TiNbVW (space group F-43m), at 1.5 GPa | MACE-MPA-0 (machine-learned potential) (remark: without LO-TO splitting) | highest Γ-point phonon frequency 253 cm^-1
Pt3Mg2Cu (space group P-3m1) | MACE-MPA-0 (machine-learned potential) (remark: without LO-TO splitting) | highest Γ-point phonon frequency 298 cm^-1
SnGe2S6 (space group Fdd2) | GGA-PBEsol (remark: without LO-TO splitting) | highest Γ-point phonon frequency 425 cm^-1
ScCuSn (space group P6_3mc) | GGA-PBEsol (remark: without LO-TO splitting) | highest Γ-point phonon frequency 253 cm^-1
V7Re (space group I4/mmm) | HSE (remark: without LO-TO splitting) | highest Γ-point phonon frequency 302 cm^-1
Ca3W2As6 (space group I4/mmm) | r²SCAN (remark: without LO-TO splitting) | highest Γ-point phonon frequency 322 cm^-1
ordered W0.5Mo1.5Nb (space group Cmmm) | GGA-PBEsol (remark: without LO-TO splitting) | highest Γ-point phonon frequency 251 cm^-1
MgLuAlO4 (space group Imma), +2% uniaxial strain along [010], other dimensions held | r²SCAN (remark: without LO-TO splitting) | highest Γ-point phonon frequency 665 cm^-1
Li4Br2IClF4 (space group Amm2) | GGA-PBEsol (remark: without LO-TO splitting) | highest Γ-point phonon frequency 455 cm^-1
NbPtCu2 (space group P4/mmm) | HSE (remark: without LO-TO splitting) | highest Γ-point phonon frequency 217 cm^-1
MgPbSn2Te4 (space group P2/m), +4.5% biaxial strain in the (001) plane, other dimensions held | PET-MAD-S 1.6 (machine-learned potential) (remark: without LO-TO splitting) | highest Γ-point phonon frequency 146 cm^-1
Ca4PSbBr2 (space group P2/m) | r²SCAN (remark: without LO-TO splitting) | highest Γ-point phonon frequency 259 cm^-1
PdNiGe (space group P4/nmm), +1.5% biaxial strain in the (110) plane | GGA-PBEsol (remark: without LO-TO splitting) | highest Γ-point phonon frequency 301 cm^-1
TlSiO3 (space group P-31m) | GGA-PBEsol (remark: without LO-TO splitting) | highest Γ-point phonon frequency 773 cm^-1
MgSnP2O8 (space group C2/m), -1% biaxial strain in the (100) plane | GGA-PBEsol (remark: without LO-TO splitting) | highest Γ-point phonon frequency 1224 cm^-1
InAsS4 (space group I-4) | GGA-PBEsol (remark: without LO-TO splitting) | highest Γ-point phonon frequency 399 cm^-1
Li2CsI3 (space group P-4m2), at 4 GPa | GGA-PBEsol (remark: without LO-TO splitting) | highest Γ-point phonon frequency 402 cm^-1
LiCa2BiO (space group P4/mmm) | GGA-PBEsol (remark: without LO-TO splitting) | highest Γ-point phonon frequency 309 cm^-1
YPtGe3 (space group I4mm) | GGA-PBEsol (remark: without LO-TO splitting) | highest Γ-point phonon frequency 259 cm^-1
Ta4CuNi2 (space group Cmmm) | r²SCAN (remark: without LO-TO splitting) | highest Γ-point phonon frequency 320 cm^-1
VPt (space group P4/mmm), +1.5% biaxial strain in the (100) plane | LDA (remark: without LO-TO splitting) | highest Γ-point phonon frequency 214 cm^-1
ordered Si0.5Ge0.125Sn0.375 (space group R3m), -1% biaxial strain in the (0001) plane | r²SCAN (remark: without LO-TO splitting) | highest Γ-point phonon frequency 448 cm^-1
Ba2Fe2OSe2F2 (space group I4/mmm) | GGA-PBEsol (remark: without LO-TO splitting) | highest Γ-point phonon frequency 383 cm^-1
Pt2NiCuAl2 (space group R3m), +6.75% shear strain between [1-100] and [11-20] | r²SCAN (remark: without LO-TO splitting) | highest Γ-point phonon frequency 333 cm^-1
SnVS3Se (space group P3m1) | r2SCAN+rVV10 (remark: without LO-TO splitting) | highest Γ-point phonon frequency 355 cm^-1
BaSrNb2O6 (space group Fm-3m), at 5 GPa | r²SCAN (remark: without LO-TO splitting) | highest Γ-point phonon frequency 755 cm^-1
KNaOsO4 (space group I-4) | GGA-PBEsol (remark: without LO-TO splitting) | highest Γ-point phonon frequency 888 cm^-1
RbKCdO2 (space group I4mm) | GGA-PBEsol (remark: without LO-TO splitting) | highest Γ-point phonon frequency 630 cm^-1
LaAl (space group Pm-3m) | GGA-PBEsol (remark: without LO-TO splitting) | highest Γ-point phonon frequency 199 cm^-1
Ni2AuAl (space group P4/mmm), on the lattice of Ni2AuGa | GGA-PBEsol (remark: without LO-TO splitting) | highest Γ-point phonon frequency 275 cm^-1
Zn5Si (space group P-62m) | GGA-PBEsol (remark: without LO-TO splitting) | highest Γ-point phonon frequency 222 cm^-1
γ-iron disilicide, +1% biaxial strain in the (111) plane | MACE-MPA-0 (machine-learned potential) (remark: without LO-TO splitting) | highest Γ-point phonon frequency 271 cm^-1